Computed values

Ag2CdO4 (I4_1/a, #88), Co substituting for Cd (Co_{Cd}); HSE06; (0/+) level relative to the valence band maximum 0.99 eV; (0/+) level's depth below the conduction band minimum 1.16 eV
BiO(IO3) (Pca2_1, #29), Sn substituting for Bi (Sn_{Bi}); HSE06 (remark: further charges may be stable); (−/+) level relative to the valence band maximum 2.27 eV; (−/+) level's depth below the conduction band minimum 1.27 eV
Mg2TaN3 (C2/m, #12), interstitial Ta (Ta_{i}); r2SCAN with HSE06 band edges (remark: further charges may be stable); (4+/5+) level relative to the valence band maximum 2.08 eV; (4+/5+) level's depth below the conduction band minimum 0.06 eV; (3+/4+) level relative to the valence band maximum 2.10 eV; (3+/4+) level's depth below the conduction band minimum 0.04 eV; (2+/3+) level relative to the valence band maximum 2.11 eV; (2+/3+) level's depth below the conduction band minimum 0.02 eV
BaLa2O4 (Fd-3m, #227), vacancy on the O sublattice (V_{O}); DD-RSH-CAM (remark: further charges may be stable); (+/2+) level relative to the valence band maximum 3.63 eV; (+/2+) level's depth below the conduction band minimum 2.57 eV; (0/+) level relative to the valence band maximum 4.98 eV; (0/+) level's depth below the conduction band minimum 1.22 eV
LiTlNd2Mo4O16 (C2/c), Mo vacancy, site 8f at 0.01 0.25 0.65; r2SCAN with HSE06 band edges (remark: 4f levels left out); (2−/−) level relative to the valence band maximum 1.76 eV; (2−/−) level's depth below the conduction band minimum 2.06 eV; (3−/2−) level relative to the valence band maximum 1.99 eV; (3−/2−) level's depth below the conduction band minimum 1.82 eV
wurtzite AlN (P63mc), Si on Al's site next to interstitial N; r2SCAN; (+/2+) level relative to the valence band maximum 0.81 eV; (0/+) level relative to the valence band maximum 1.19 eV
ordered Mg0.25Zn0.75Se (I-42m, #121), vacancy on the Se sublattice (V_{Se}); HSE06; (0/2+) level relative to the valence band maximum 1.63 eV; (0/2+) level's depth below the conduction band minimum 1.05 eV
PrBO3 (Pnma), Pr vacancy; HSE06 (remark: 4f levels left out); (−/+) level relative to the valence band maximum 1.01 eV; (−/+) level's depth below the conduction band minimum 5.34 eV; (3−/−) level relative to the valence band maximum 1.60 eV; (3−/−) level's depth below the conduction band minimum 4.75 eV
ordered Sr0.8Ca0.2O (I4/m, #87), Pm substituting for Ca (Pm_{Ca}); r2SCAN with HSE06 band edges (remark: further charges may be stable; 4f levels left out); (0/+) level relative to the valence band maximum 4.87 eV; (0/+) level's depth below the conduction band minimum 0.02 eV
Y4Ga2O9 (P21/c), interstitial H; HSE06; (−/+) level relative to the valence band maximum 3.60 eV; (−/+) level's depth below the conduction band minimum 1.73 eV
La3CuGeS7 (P6_3, #173), F substituting for S (F_{S}), Wyckoff 6c, x = 0.11, y = 0.59, z = 0.73; r2SCAN with HSE06 band edges; (−/+) level relative to the valence band maximum 1.57 eV; (−/+) level's depth below the conduction band minimum 1.13 eV
ordered Hf0.5Zr0.5O2 (Cmmm, #65), Ge substituting for Zr (Ge_{Zr}); DD-RSH-CAM; (+/2+) level relative to the valence band maximum 0.95 eV; (+/2+) level's depth below the conduction band minimum 5.49 eV; (0/+) level relative to the valence band maximum 1.63 eV; (0/+) level's depth below the conduction band minimum 4.82 eV; (2−/0) level relative to the valence band maximum 4.63 eV; (2−/0) level's depth below the conduction band minimum 1.82 eV
BaPdTeO6 (P312, #149), vacancy on the Pd sublattice (V_{Pd}); r2SCAN with HSE06 band edges (remark: further charges may be stable); (4−/3−) level relative to the valence band maximum 2.85 eV; (4−/3−) level's depth below the conduction band minimum 0.46 eV
Ba2ScO3F (I4mm, #107), N substituting for O (N_{O}), Wyck. 2a, frac. coords. 0 0 0.48; r2SCAN with HSE06 band edges; (0/+) level relative to the valence band maximum 1.26 eV; (0/+) level's depth below the conduction band minimum 3.78 eV; (−/0) level relative to the valence band maximum 2.33 eV; (−/0) level's depth below the conduction band minimum 2.71 eV
Sr3Al3Ge2SbO14 (P321, #150), vacancy on the Sr sublattice (V_{Sr}); r2SCAN with HSE06 band edges (remark: further charges may be stable); (2−/−) level relative to the valence band maximum 2.16 eV; (2−/−) level's depth below the conduction band minimum 3.31 eV
NaErS2 (R-3m, #166), vacancy on the Na sublattice (V_{Na}); HSE06 (remark: further charges may be stable; 4f levels left out); (−/+) level relative to the valence band maximum 0.32 eV; (−/+) level's depth below the conduction band minimum 2.93 eV